RPBE on r²SCAN geometries run on tantalum hemicarbide [P-3m1], Na_i center (remark: not checked against measurements) finished: heat of solution of Na from bulk sodium = 8.51 eV
HSE06 (partly with r²SCAN force constants) + T-matrix and Boltzmann transport run on boron nitride [F-43m], C_i center, 1 × 10²⁰ cm⁻³ defects in the -1 charge state, 1 unpaired electron each, excluding scattering by free carriers (remark: the same calculation in r2SCAN missed its lab check on dopants that give free carriers; the defect's scattering is probably a little low; leaves out scattering by the defect's spin or reorientation; from a small supercell, whose images affect the defect strongly) finished: lattice contribution to thermal conductivity at 300 K including boundary scattering with Lb = 20 nm = 56.5 W/mK, lattice contribution to thermal conductivity at 300 K including boundary scattering with Lb = 100 nm = 135 W/mK, lattice contribution to thermal conductivity at 300 K including boundary scattering with Lb = 1000 nm = 245 W/mK
r²SCAN+rVV10 run on amorphous Zr2Al2O7, reaction Zr-O + HBr → Zr-Br + H-O of one molecule with one Zr-O bond, at one 2.19 Å bond picked as typical, with the attacked Zr bonded to 7 O, and the leaving O to 1 Al and 3 Zr at angles of 101°, 105° and 114° to the bond (remark: a learned potential made the glass; the attacked bond doesn't fully break) finished: calculated product-state energy gap of the cell at the Gamma point = 3.64 eV
CCSD(T)//ωB97X-D3(BJ) run on gas-phase dissociative ionization e⁻ + Pt(allyl)2 → Pt(allyl) + allyl⁺ + 2 e⁻ (remark: not checked against measurements) finished: thermochemical threshold at 0 K = 12.19 eV
r2SCAN run on wurtzite gallium(III) nitride [P63mc], nearest-neighbor Al_Ga–N_i pair, charge 0, C1 symmetry, local vibrational mode: the 3rd highest of 6, in a phonon gap (remark: its lab check passed, but had no case like this) finished: ω_harm = 472 cm^-1, harmonic vibrational frequency with the defect's ¹⁴N replaced by ¹⁵N = 469 cm^-1, harmonic frequency with ¹⁵N substituted for ¹⁴N at an N site 1.37 Å from the defect N atom = 468 cm^-1
PBEsol ΔSCF on r²SCAN+rVV10 geometries run on bare Ir(111), Si atom (in C8H20N2Si; bonded to 2 N, and to 2 Ir of the surface) of reacted SiH2(NHtBu)2 (split into C8H20N2Si (on Ir) and 2 × H (on Ir)), coverage 0.63 per nm² (remark: not checked against measurements; other products may be lower) finished: core-level Si 2p3/2 binding-energy shift (relative to Si bonded to 2 H and 2 N in gaseous SiH2(NHtBu)2, after adding the adsorbate-free surface's work function) = -0.58 eV
r²SCAN+rVV10 run on short-circuited capacitor of tetragonal P4mm PbZr0.5Ti0.5O3(001) with Rh-terminated RhAl(001) electrodes, 17 cation planes thick, ending in (Zr,Ti)O2, ordered alloy, CsCl-type RhAl strained to fit the film, abrupt single-domain model, at the interface that the polarization points away from (remark: not checked against measurements; the electrode is strained by up to 5.2%) finished: 2D density of Ti(film)···Rh(electrode) close contacts = 12.6 per nm², minimum d(Ti–Rh) across the interface (film Ti, electrode Rh) = 3.14 Å, average Ti(film)–Rh(electrode) contact distance = 3.14 Å
r²SCAN+rVV10 run on wz-AlN:Li,Hf with 4.17% Li and 8.33% Hf as percentages of all cation sites, no applied stress, one quasirandom Al42Hf4Li2N48 supercell, single-domain homogeneous reversal by way of the h-BN-type structure (remark: this method missed its lab check; real films switch at far lower fields) finished: forward-switching intrinsic Ec, from the steepest gradient of the energy–polarization path = 22.5 MV/cm, Ec (intrinsic, max. path slope, backward) = 22.1 MV/cm
optB88-vdW on rev-vdW-DF2 geometries run on pristine Pt(111), ordered monolayer of the phosphonic acid C4H11O3P (R-PO(OH)2 → RPO3* + H2, R = butyl), 4.28 × 10¹⁴ molecules/cm², 2 per cell (remark: this kind of calculation missed its lab check; such changes were mostly too negative; noisy by about 0.05 eV) finished: ΔWF upon coating = -1.53 eV
r²SCAN on r²SCAN+rVV10 geometries run on pristine Cu(111), adsorbed product of the step SiHMe3 → SiMe3* + H*, coverage = 1.14/nm2 (remark: the product may have lower forms) finished: work function (WF) of the surface with the adsorbed species = 4.30 eV
PBEsol ΔSCF on r²SCAN+rVV10 geometries run on hydroxylated α-Al2O3(0001), with 5.1 terminal OH and 5.1 bridging OH per nm², C atom (in C9H24HfN3; bonded to 3 H and C; one of 3 alike) of the adsorbed product of the step O-H* + Hf(NEtMe)4 → O-Hf(NEtMe)3* + HNEtMe, coverage 0.73 per nm² (remark: not checked against measurements; the product may have lower forms) finished: ΔBE(C 1s) vs. C bonded to 3 H and 1 C in Hf(NEtMe)4(g) = -0.46 eV
ωB97M-V/C-PCM//B3LYP-D4 with no outer waters run on I⁻ binding to [NiI(H2O)5]⁺ in water (giving [NiI2(H2O)4] + H2O) (remark: the same calculation in ωB97M-V/SMD missed its lab check) finished: decadic logarithm of the complexation constant at 25 °C = 1.0
r2SCAN run on amorphous Ga-Zn oxide (Ga:Zn = 5:1), Ga atom (bonded to 4 O; 2.82 Å from the defect) at interstitial H (charge -1; as H on metal; nearest metals Ga at 1.5 Å, Zn at 2.1 Å, Ga at 2.5 Å, Ga at 2.8 Å and Ga at 2.9 Å) (remark: not checked against measurements; a learned potential made the glass; usually not the lowest form at this charge; without the cell's charged background, about 0.2 eV higher per unit of positive charge; with the core hole its sign may differ) finished: ΔEB(Ga 1s, initial state) with respect to the pristine-film Ga average = -0.34 eV, Ga 1s BE shift (initial state only, same atom, defective minus pristine) = 0.10 eV
r2SCAN run on molybdenum phosphide [P-6m2], WC-type, (0001)[1-100] shear, other stress components relaxed finished: frequency of the softest non-translational phonon mode in a small supercell under 17.5% shear strain (negative values denote imaginary modes) = 2.25 THz
LAK on r²SCAN geometries run on amorphous indium-zinc oxide (2:1 In:Zn), O atom (bonded to 3 In at 2.11 to 2.13 Å), undefected host, quenched structure no. 8 (remark: such values missed their lab check; a learned potential made the glass) finished: ¹⁷O quadrupole coupling C_Q (eQV_zz/h) = 2.78 MHz
G0W0 from r²SCAN + r²SCAN relaxation energies run on rhombohedral BTO, Se_O center (remark: the host's gap is unsure; not converged with the cell's size; not checked against measurements) finished: E(4+/2+) - E_VBM = 1.16 eV, E(2+/0) - E_VBM = 1.60 eV
CCSD(T)//ωB97X-D3(BJ) run on protonolysis reaction SiHCl2F(g) + HF(g) → SiHClF2(g) + HCl(g) finished: heat of reaction ΔH at 298 K = -56.7 kJ mol⁻¹
r²SCAN+rVV10 run on ZrO2(-111) (monoclinic, hydroxylated, bridging OH at 4.5 nm⁻²), surface O atom (bonded to H and Zr, and to Hf of the adsorbate; 0.9 Å above the adsorbate-free surface's top heavy atom) beside intact adsorbed HfCp2Cl2, coverage = 0.75/nm2 (remark: partly dissociated, with a bond stretched by over 18%; at best metastable, as a reacted form is lower; a bond of the surface opens) finished: r(O-H) = 0.96 Å, r(O-Zr) = 2.15 Å, distance from surface O to the bonded Hf atom of the adsorbate = 2.14 Å
PBEsol on r²SCAN geometries run on additional Zn atom in BPSG containing three B and two P atoms for every 14 Si atoms, averaged over the lowest-energy site in each cell (remark: not checked against measurements; the glass is a bond-switching model) finished: E(2+/0) - E_VBM = 2.21 eV
r²SCAN molecular dynamics run on Ge(100)-(2×1), with one Cl on each dimer atom, recoil ejection of Cl from the surface, kick 25° from the outward normal at a random open azimuth to the Cl atom, which has 1 Cl-Ge bond to the surface and is outermost, 1.28 nm² cell at 0 K, one trajectory after a recoil of 4.607 eV finished: instantaneous restoring force experienced by Cl at time 12.36 fs = 2.44 eV/Å, instantaneous restoring force experienced by Cl at time 27.53 fs = 2.04 eV/Å, instantaneous restoring force experienced by Cl at time 46.31 fs = 1.40 eV/Å, instantaneous restoring force experienced by Cl at time 73.13 fs = 0.47 eV/Å, instantaneous restoring force experienced by Cl at time 108.07 fs = 0.14 eV/Å
r²SCAN+rVV10 run on In_4 cluster on the clean TiC(100) surface, lowest-energy isomer identified, without surface reaction (remark: this method missed its lab check) finished: Eb/n relative to isolated adatoms (positive = attractive) = 0.36 eV, dissociation energy for loss of one atom as an isolated adatom = 0.86 eV, cohesive energy per atom of the adsorbed cluster, including its bonding to the surface, vs. free atoms (positive = bound) = 2.66 eV, energy required to break up into separate 2- and 2-atom clusters on the surface = 1.30 eV
RPBE//r²SCAN+rVV10 run on Ge(001) surface with a 2×1 surface unit cell and H termination, reaction SiH4(g) + H* → SiH3* + H2(g) (exchange with a surface group; the molecule's Si atom gives one of its own H atoms to the leaving group, and takes the surface's) at a surface Sn atom next to Ge, lateral cell area of 2.56 nm² (remark: not checked against measurements) finished: ΔE_ads before reaction (negative if bound) = 0.15 eV, energy of reaction between isolated reactants and isolated products = -0.22 eV, ΔE_rxn from the separated reactants to the adsorbed products, prior to desorption = -0.17 eV, desorption energy of the gaseous product = -0.05 eV
r2SCAN run on sinoite (disilicon dinitride oxide), V_N center, charge state +3 (remark: such values missed their lab check; metastable, as the same atoms form a lower defect; a lower, rearranged state exists) finished: initial-state N 1s core-level binding energy shift relative to the pristine crystal for an atom 2.9 Å from the defect center (2nd highest value among 4 inequivalent site types at that distance) = 2.16 eV, N 1s binding energy shift from the defect-free crystal in the initial-state approximation, for one atom 2.9 Å from the defect centre (highest value of 4 site types at this distance) = 2.47 eV, O 1s binding energy shift relative to defect-free bulk in the initial-state approximation (single atom 2.9 Å from the defect centre) = 2.25 eV, O 1s binding energy shift relative to defect-free bulk in the initial-state approximation (single atom 3.5 Å from the defect centre) = 1.34 eV, N 1s binding energy shift relative to defect-free bulk in the initial-state approximation (single atom 4.5 Å from the defect centre) = 2.96 eV, O 1s binding energy shift relative to defect-free bulk in the initial-state approximation (single atom 4.6 Å from the defect centre) = 3.15 eV
HSE06 ΔSCF on r²SCAN+rVV10 geometries run on bare anatase TiO2(101), O atom (bonded to C, and to Ti of the surface) of intact adsorbed CF3COOH, coverage 0.86 per nm² (remark: not checked against measurements) finished: EB(O 1s) − EB(O 1s, O bonded to C in CF3COOH gas) = -1.18 eV
r²SCAN on HSE06 geometries run on diamond cubic silicon [Fd-3m], nearest-neighbor Bi_Si–Pt_Si pair, charge 0, spin 1/2, about Cs symmetry, nucleus: Si with 3 Si at 2.34 Å and 1 Bi at 2.62 Å, 4.34 Å from the atom with the most spin, mean of 2 alike (remark: the ground state is unsure) finished: ∫(ρ↑ − ρ↓) dV over the atom's Voronoi cell = 0.042 electrons
transition-state theory on PBE0-D3(BJ) run on gas-phase reaction Ir(Me-amd)3 + H2O → Ir(OH)(Me-amd)2 + HMe-amd, Me-amd: N,N'-dimethylacetamidinato (remark: not checked against measurements; the saddle lies below the separated products; the barrier from the reactants' complex may be much higher) finished: log10(k′/s⁻¹), with k′ the pseudo-first-order rate constant at 100 Pa co-reactant and 200 °C = -5.2, log10(k′/s⁻¹), with k′ the pseudo-first-order rate constant at 100 Pa co-reactant and 300 °C = -3.9, log10(k′/s⁻¹), with k′ the pseudo-first-order rate constant at 100 Pa co-reactant and 400 °C = -3.1
RPBE//rev-vdW-DF2 run on RhH(CO)4* dissociation to RhH(CO)3* + CO* on CO-precovered Rh(111) (7.9 CO nm⁻²), lateral cell area: 1.01 nm² (remark: the saddle has no imaginary mode on a rigid slab; the top lies below the separated reactants or products) finished: TS energy vs. gas-phase reactant = 0.00 eV, change in apparent activation energy relative to the clean surface, both measured from the gas phase = 1.78 eV
RPBE run on zirconium mononitride [Fm-3m], compression ∥ [110], all other σij = 0 (remark: past the first instability in r2SCAN) finished: true compressive stress at 22% compression = 112.6 GPa, true compressive stress at 24% compression = 123.5 GPa, true compressive stress at 26% compression = 134.6 GPa, true compressive stress at 28% compression = 141.0 GPa, true compressive stress at 29% compression = 143.2 GPa, true compressive stress at 30% compression = 150.7 GPa
HSE06 run on 4H-silicon carbide [P63mc], Mo_Si center, 4H polytype, charge 0, spin 1, on the quasi-cubic site of Si, about C3v symmetry, nucleus: C with 4 Si at 1.87 to 1.90 Å, 4.76 Å from the atom with the most spin, mean of 6 alike finished: carbon-13 contact hyperfine coupling = 1.24 MHz, b(¹³C) (where A∥ = a + 2b) = 0.17 MHz, ∫(ρ↑ − ρ↓) dV over the atom's Voronoi cell = 0.001 electrons
HSE06 ΔSCF on r²SCAN+rVV10 geometries run on bare monoclinic HfO2(001), surface O atom (bonded to 2 Hf, and to Si of the adsorbate; level with the adsorbate-free surface's top heavy atom) beside intact adsorbed SiF4, coverage 0.95 per nm² (remark: its lab check passed, but had no case like this; the surface is metastable, as it has a lower form; at best metastable, as a reacted form is lower; a bond of the surface opens) finished: O 1s BE (vs. E_vac of the adsorbate-free surface, one-point calibration to experiment) = 537.43 eV, ΔEB(O 1s) relative to the substrate line = 1.39 eV
r2SCAN run on 0.781 at.% S-substituted Ge (Fd-3m, impurity density 3.4×10²⁰ cm⁻³), periodic charge-neutral doping, pristine r2SCAN lattice constants finished: mean lattice strain Δa/a on cell relaxation = 0.093 %, relative change in lattice parameter per unit dopant concentration = 2.72 Å3
HSE06 run on hexagonal lanthana [P-3m1], nearest-neighbor Zr_La–O_i pair, charge 0, spin 1/2, about Cs symmetry, nucleus: La with 7 O at 2.37 to 2.71 Å, 2.55 Å from the atom with the most spin, mean of 2 alike (remark: this charge is never the stable one; the isotropic part lacks core polarization) finished: A_iso(¹³⁹La) = -11.4 MHz, axial component T of the ¹³⁹La A-tensor (A∥ = a_iso + 2T) = 1.16 MHz